- amorphous-phase Zn2SiO4, reaction Zn-O + H2O → Zn-OH + H-O of one molecule with one Zn-O bond, at one 1.96 Å bond picked as typical, with the attacked Zn bonded to 4 O, and the leaving O to 1 Si and 2 Zn at angles of 113° and 121° to the bond, with the molecule beside it, before it reacts: r²SCAN+rVV10 (remark: a learned potential made the glass; other bonds change too) q_Bader(attacked Zn) 1.38 e, AIM charge on the departing oxygen atom -1.47 e, net Bader charge on the reacting molecule's O -1.32 e, AIM charge on the hydrogen atom being transferred 0.66 e
- amorphous-phase InGaZnO4, reaction Zn-O + H2O → Zn-OH + H-O of one molecule with one Zn-O bond, at one 1.89 Å bond picked as typical, with the attacked Zn bonded to 4 O, and the leaving O to 2 Ga and 1 Zn at angles of 114° and 128° to the bond, in the product: r²SCAN+rVV10 (remark: a learned potential made the glass; other bonds change too; the attacked bond doesn't fully break) q_Bader(attacked Zn) 1.33 e, AIM charge on the departing oxygen atom -1.32 e, net Bader charge on the reacting molecule's O -1.30 e, AIM charge on the hydrogen atom being transferred 0.65 e